Calculated properties

| compound | symmetry | system | functional | remark | result | lab value |
|---|---|---|---|---|---|---|
| Y₂C₃N₆ | C2/m | aluminum atom occupying a carbon lattice site (Al_C) (site 1 of 2), substituted fraction x = 1/9 | HSE12 | - | calculated maximum gap around the Fermi energy 2.608 eV; calculated highest occupied to lowest unoccupied eigenvalue gap 2.608 eV; net magnetic moment of the simulation cell (spin only) 1 Bohr magnetons; highest spin magnetic moment among all atomic sites 0.621 Bohr magnetons | - |
| TaMoS₂Se₂ | Pmc2₁ | ultrathin sheet, number of layers: 4 | HSE06+D3(BJ) | doubtful | E_vac − EF 5.95 eV | - |
| Co₂NiPd₂Si₁₀ | Immm | - | revTPSS | doubtful: it includes the strain energy of another functional's geometry | ΔEf -0.41 eV/atom | - |
| RuCo4Ni | Amm2 | (010) surface, 3.8 Å film | HSE06 | - | DOS within ~0.2 eV of EF 0.181 states/eV per atom; spin polarization around the Fermi energy 15.44 %; highest spin magnetic moment among all atomic sites 2.285 Bohr magnetons | - |
| YAgAl₄Ge₂ (101̄0) | R3̄m | 4.9-Å-thick slab | r2SCAN | - | γ_surf 1.18 J/m2 | - |
| RuAl₅ | I4/mcm | - | PBEsol+DMFT | - | largest screened d-shell local moment in the paramagnetic phase 0.046 Bohr magnetons; max. instantaneous d moment 1.353 Bohr magnetons | - |
| Pd₂Ni | - | thin film exposing the (001) face, ~12 Å thick ({110} of the parent cubic lattice), outermost Pd replaced by Cu | r2SCAN | - | E_vac − EF 4.42 eV | - |
| Mn₂HfZr₂S₈ | C2/m | - | GAM | - | volume 22.6 Å3/atom | - |
| Zr₂TiVC₄ | R3m | - | HSE06 | - | DOS within ~0.4 eV of EF 0.210 states/eV per atom | - |
| TiTa₆Nb₂ | P3̄m1 | - | PBEsol | - | calculated band-gap energy 0.00 eV | - |
| BaCuSi (112̄0) | P6̄m2 | 10.3-Å-thick slab | HSE06 | doubtful: it includes the strain energy of another functional's geometry | γ_surf 0.74 J/m2 | - |
| Zr₇C₂N₅ | P1̄ | - | r2SCAN+D3(BJ)-ATM | - | DOS within ~0.4 eV of EF 0.287 states/eV per atom | - |
| BaAl₂Sn₂ (100) | P4/nmm | 7.6-Å-thick slab | r2SCAN+SOC | - | E_vac − EF 3.68 eV | - |
| Zn₂SeTe | Cm | - | LDA | - | calculated maximum gap around the Fermi energy 0.703 eV; calculated highest occupied to lowest unoccupied eigenvalue gap 0.703 eV | ZnSe0.5Te0.5 (alloy, F-43m): band gap 2.12 eV |
| B2S2O9 | - | neutral O vacancy (site 5 of 5) in a sheet, 52-atom cell | HSE06 | doubtful | ionization potential (IP) 9.87 eV | - |
| SrScPd₂Al | I4̄m2 | - | HSE06 | doubtful: it includes the strain energy of another functional's geometry | ΔEf -0.81 eV/atom | - |
| Ga₃Al₂P₃Sb₂ (112̄0) | R3m | 4.0-Å-thick slab | HISS+SOC | - | calculated minimum direct energy gap 2.707 eV | - |
| Ti₂Nb₃N₅ (010) | C2/m | 8.6-Å-thick slab | r2SCAN+SOC | - | E_vac − EF 2.76 eV | - |
| Ca2Ti3O8 | C2/m | (110) surface, 15.7 Å film | rigid-ion Morse (force field) | - | γ_surf 1.27 J/m2 | - |
| Sr₂Ag₂ZrS₅ (010) | C2/m | 7.7-Å-thick slab | r2SCAN | - | electron affinity (EA) 3.38 eV | - |
| Au8Sb | - | (110) film, about 13 Å thick | HISS | - | E_vac − EF 4.92 eV | - |
| AlSb (100) | P4₂/mnm | 18.7-Å-thick slab | PET-MAD-S 1.6 (machine-learned potential) | - | γ_surf 0.48 J/m2 | - |
| LaAu₂ (110) | Imma | 9.8-Å-thick slab | HSE12s | - | DOS within ~0.2 eV of EF 0.579 states/eV per atom | - |
| Mg₂LaZn₂Sn₂ (112̄0) | R3̄m | 9.4-Å-thick slab | r2SCAN | - | calculated band-gap energy 0.00 eV | - |
| MgLa₂MnO₆ (112̄0) | R3̄ | 8.2-Å-thick slab | HSE06 | - | calculated band-gap energy 3.12 eV | - |
| LiNbO₂ (112̄0) | R3m | 8.7-Å-thick slab | HSE06 | - | calculated band-gap energy 0.94 eV | - |
| Ca2Pt4NiGe3 | P-4m2 | - | PBEsol | - | DOS within ~0.4 eV of EF 0.603 states/eV per atom | - |
| Mg2Zn5Te7 | Imm2 | Cu substituting for Zn (site 2 of 3), 1 in 10 | LDA | doubtful: it includes the strain energy of another functional's geometry | substitutional energy 1.18 eV | - |
| La₃CBi | Pm3̄m | - | SOGGA | - | DOS within ~0.4 eV of EF 0.725 states/eV per atom; Voigt–Reuss–Hill shear modulus 41.17 GPa; Hill Young's modulus EH 102.5 GPa; C11 137.8 GPa; C12 31.59 GPa; C44 34.70 GPa | - |
| MgZnSe2 | Cm | Cd substituting for Zn (site 1 of 4), 1 in 8 | optB86b-vdW | doubtful: it includes the strain energy of another functional's geometry | substitutional energy 0.26 eV | - |
| ScPt5P | P4/mmm | neutral P vacancy, 28-atom cell | r2SCAN-L | - | DOS within ~0.4 eV of EF 0.475 states/eV per atom | - |
| UCu₂P₂ (112̄0) | P3̄m1 | 7.7-Å-thick slab | PBEsol | - | E_vac − EF 3.80 eV | - |